Calculated properties

a collision-limit estimate on CCSD(T)//PBE0-D3(BJ) predicts that the gas-phase reaction YCl3(NMe3) → YCl3 + NMe3 (remark: not checked against measurements) has a log10 of the upper limit to the high-pressure-limit rate constant (s⁻¹) at 200 °C of -0.8, a log10 of the upper limit to the high-pressure-limit rate constant (s⁻¹) at 300 °C of 2.6 and a log10 of the upper limit to the high-pressure-limit rate constant (s⁻¹) at 400 °C of 4.9.

a collision-limit estimate on PBE0-D3(BJ) gives the gas-phase reaction Hf(MeCp)Cl3 → Hf(MeCp)Cl2 + Cl (remark: not checked against measurements) a log10 of the upper limit to the high-pressure-limit rate constant (s⁻¹) at 200 °C of -36.2, a log10 of the upper limit to the high-pressure-limit rate constant (s⁻¹) at 300 °C of -26.9 and a log10 of the upper limit to the high-pressure-limit rate constant (s⁻¹) at 400 °C of -20.4.

a collision-limit estimate on CCSD(T)//PBE0-D3(BJ) gives the gas-phase reaction Pt(CO)3(PMe3) → Pt(CO)2(PMe3) + CO (remark: not checked against measurements) a log10 of the upper limit to the high-pressure-limit rate constant (s⁻¹) at 200 °C of 12.3.

a collision-limit estimate on ωB97M(2)//PBE0-D3(BJ) gives the gas-phase reaction InF3(NHMe2) → InF3 + HNMe2 (remark: not checked against measurements) a log10 of the upper limit to the high-pressure-limit rate constant (s⁻¹) at 200 °C of 0.0, a log10 of the upper limit to the high-pressure-limit rate constant (s⁻¹) at 300 °C of 3.1 and a log10 of the upper limit to the high-pressure-limit rate constant (s⁻¹) at 400 °C of 5.3.

a collision-limit estimate on r2SCAN-D4//PBE0-D3(BJ) predicts that the gas-phase reaction SnCl3(acac) → SnCl2(acac) + Cl (acac: acetylacetonato) (remark: not checked against measurements) has a log10 of the upper limit to the high-pressure-limit rate constant (s⁻¹) at 200 °C of -19.9, a log10 of the upper limit to the high-pressure-limit rate constant (s⁻¹) at 300 °C of -13.5 and a log10 of the upper limit to the high-pressure-limit rate constant (s⁻¹) at 400 °C of -8.9.

a collision-limit estimate on PBE0-D3(BJ) predicts that the gas-phase reaction BCl2I → BClI + Cl (remark: not checked against measurements) has a log10 of the upper limit to the high-pressure-limit rate constant (s⁻¹) at 200 °C of -35.9, a log10 of the upper limit to the high-pressure-limit rate constant (s⁻¹) at 300 °C of -26.6 and a log10 of the upper limit to the high-pressure-limit rate constant (s⁻¹) at 400 °C of -20.1.

a collision-limit estimate on r2SCAN-D4//PBE0-D3(BJ) gives the gas-phase reaction Sc(dmp)3 → Sc(dmp)2 + dmp (dmp: 3-dimethylaminopropyl) (remark: not checked against measurements; the functionals disagree widely) a log10 of the upper limit to the high-pressure-limit rate constant (s⁻¹) at 200 °C of -9.0, a log10 of the upper limit to the high-pressure-limit rate constant (s⁻¹) at 300 °C of -3.5 and a log10 of the upper limit to the high-pressure-limit rate constant (s⁻¹) at 400 °C of 0.3.

a collision-limit estimate on r2SCAN-D4//PBE0-D3(BJ) predicts that the gas-phase reaction WOF4(SMe2) → WOF4 + Me2S (remark: not checked against measurements) has a log10 of the upper limit to the high-pressure-limit rate constant (s⁻¹) at 200 °C of 9.3, a log10 of the upper limit to the high-pressure-limit rate constant (s⁻¹) at 300 °C of 10.8 and a log10 of the upper limit to the high-pressure-limit rate constant (s⁻¹) at 400 °C of 11.8.

a collision-limit estimate on r2SCAN-D4//PBE0-D3(BJ) gives the gas-phase reaction GeH3(OSiMe3) → GeH3 + OSiMe3 (remark: not checked against measurements) a log10 of the upper limit to the high-pressure-limit rate constant (s⁻¹) at 200 °C of -26.6, a log10 of the upper limit to the high-pressure-limit rate constant (s⁻¹) at 300 °C of -18.8 and a log10 of the upper limit to the high-pressure-limit rate constant (s⁻¹) at 400 °C of -13.3.

a collision-limit estimate on ωB97M(2)//PBE0-D3(BJ) predicts that the gas-phase reaction Si2Cl6 → Si(SiCl3)Cl2 + Cl (remark: not checked against measurements) has a log10 of the upper limit to the high-pressure-limit rate constant (s⁻¹) at 200 °C of -31.6, a log10 of the upper limit to the high-pressure-limit rate constant (s⁻¹) at 300 °C of -22.9 and a log10 of the upper limit to the high-pressure-limit rate constant (s⁻¹) at 400 °C of -16.8.

a collision-limit estimate on ωB97M(2)//PBE0-D3(BJ) predicts that the gas-phase reaction YCp2F → YCp2 + F (remark: not checked against measurements) has a log10 of the upper limit to the high-pressure-limit rate constant (s⁻¹) at 200 °C of -55.6, a log10 of the upper limit to the high-pressure-limit rate constant (s⁻¹) at 300 °C of -43.0 and a log10 of the upper limit to the high-pressure-limit rate constant (s⁻¹) at 400 °C of -34.1.

a collision-limit estimate on ωB97M-V//PBE0-D3(BJ) gives the gas-phase reaction SiH3(dmp) → SiH3 + dmp (dmp: 3-dimethylaminopropyl) (remark: not checked against measurements) a log10 of the upper limit to the high-pressure-limit rate constant (s⁻¹) at 200 °C of -20.6, a log10 of the upper limit to the high-pressure-limit rate constant (s⁻¹) at 300 °C of -13.5 and a log10 of the upper limit to the high-pressure-limit rate constant (s⁻¹) at 400 °C of -8.6.